Simulation summary

MgCu2GeTe4 (space group I-42m, no. 121), +4.5% isotropic strain within the (001) plane
functional: PBEsol+D3(BJ)
E(ε) − E(0): 17.50 meV per atom
mean in-plane stress σ_∥ (positive = tensile): 2.218 GPa